Simulation summary

CoICl, ultrathin sheet by PET-OMat-S (machine-learned potential) -> alloy formation energy referenced to the corresponding CoCl2 and CoI2 sheets 20.95 meV per atom